First-principles data

According to r2SCAN ΔSCF on r2SCAN+rVV10 geometries, an I atom (bonded to In of the surface) of reacted SiH2I2 (split into H2ISi (on In and P) and I (on In)) on bare InP(110) (coverage 0.68 per nm²) (remark: its lab check passed, but had no case like this; other products may be lower) has a BE(I 3d5/2) relative to E_vac of the surface prior to adsorption (single-line experimental calibration) of 623.79 eV.

According to r²SCAN, the recoil ejection of HfCl from the surface of HCl-modified a-HfO2 (0.8 HCl per nm² added to the bare surface) (HfCl recoiling as a unit along the outward normal, bound to the surface by 5 Hf–O bonds, its Hf initially 2.21 Å below the uppermost atom, 1.19 nm² supercell at 0 K) (remark: a learned potential made the glass) has an average Hf-O bond length to the surface before the kick of 2.13 Å, a r(Hf–Cl) within the group, before the kick of 2.38 Å, a total Bader charge of the group before recoil of 1.92 e, a Bader charge on the kicked Hf atom before the kick of 2.59 e and an average net atomic charge (Bader) per O atom bonded to it before the recoil is applied of -1.31 e.

At the harmonic transition-state theory on RPBE//rev-vdW-DF2 level, the cleavage of adsorbed Si2H6 into 2 surface-bound SiH3 fragments on the (0001) surface of ruthenium already carrying 1.9 acetylacetonate groups per square nanometer (1.59 nm² cell, acac: acetylacetonate) (remark: the barrier may be too high, as the path starts above the reactants' lowest state; an earlier saddle may be higher) shows a log10 of the reactive uptake coefficient at 300 °C, excluding site blocking by the layer of 0.0.

At the B2GP-PLYP-D3(BJ)//ωB97X-D3(BJ) level, the gas-phase dissociative ionization e⁻ + Ga(NH2)(NHtBu)2 → Ga(NH2)(NHtBu)⁺ + NHtBu + 2 e⁻ (remark: not checked against measurements) shows a 0 K thermochemical threshold energy of 9.71 eV.

At the r2SCAN+rVV10 level, Cr on free-standing pristine 1L 1H-MoS2 under +4% biaxial strain (tensile) (adatom at its binding site) (remark: this method missed its lab check) shows a distance from the sheet's mid-plane of 2.84 Å.

At the HSE06 on r2SCAN geometries level, an O atom (bonded to 2 In and 2 Zn at 1.90 to 2.22 Å) in a-InGaZnO (In:Ga:Zn = 1:2:1) (quenched sample no. 5, free of defects) (remark: such values missed their lab check; a learned potential made the glass; the sign means little, as η is near 1) shows a ¹⁷O quadrupolar coupling constant C_Q of -1.36 MHz.

According to r2SCAN+rVV10, initially bare rutile GeO2(110), after adsorbing 8.4 HCl per nm² (1.07 nm² cell) (remark: sensitive to the slab's thickness) has a number of severed backbonds in the slab cell of 0.

At the r2SCAN+rVV10 level, the reaction Zr(SCH3)4* + 4 H* (on O) → Zr vacancy holding 4 H + Zr(SCH3)4(g) at a top Zr atom (originally bonded to 6 O) on m-ZrO2(-111), clean surface (surface unit cell of 1.33 nm²) (remark: not checked against measurements; a state may be metastable) shows an etch product desorption energy of 5.02 eV.

According to HSE06, Al on Ga's site next to Ca on Ga's site in wurtzite GaN in P63mc (charge +1, spin 1, about C1 symmetry, nucleus: Ga with 4 N at 1.91 to 1.98 Å, 4.07 Å from the atom with the most spin) (remark: the isotropic part lacks core polarization) has a Fermi contact term for ⁶⁹Ga of -42.8 MHz and a b(⁶⁹Ga) (axial hf term, A∥ = a + 2b) of 0.94 MHz.

At the r2SCAN+rVV10 level, interstitial B in Al4Sb3As in P-43m (an ordered alloy) shows a Bader charge on B for defect charge state q = +1 of -1.12 e, a Bader charge on B for defect charge state q = 0 of -1.04 e and a Bader charge on B for defect charge state q = -1 of -1.30 e.

According to rev-vdW-DF2, cod adsorbed on Al/Cu-terminated η2-CuAl(001) (axes b < c < a) (cod: 1,5-cyclooctadiene) has a change in zero-point vibrational energy (ZPVE) upon adsorption of -0.03 eV, a net adsorbate charge (Bader partitioning of the electron density) of -1.31 e, a ΔΦ_ads at an area of 1.23 nm² per adsorbate of 0.15 eV and a highest harmonic vibrational frequency of the adsorbate of 3040 cm⁻¹.

According to HSE06, a dangling bond of Ge3≡Ge• type near the Ge(001)/HfO2 interface (0.7 Å into the Ge from interface 2, the lower (001) face of Ge against HfO2, total charge 0, reaction: Ge-H + H′2 → Ge-H′ + HH′) (remark: one path at one site in one model; an end point may not be fully relaxed; more than one step, with one saddle converged; not checked against measurements) has a transition-state energy ETS referenced to the isolated neutral passivated dangling bond and H2(g) of 1.35 eV.